Computed values

Calculations on neutral interstitial tellurium (Te_{i}) in MgMnTeO6 in P312 (27 atoms/cell) with DFT-LDA (remark: not the ground state) yield a total spin moment m_s of the cell of 7 μB and a largest local magnetic moment (spin contribution) of 2.365 μB.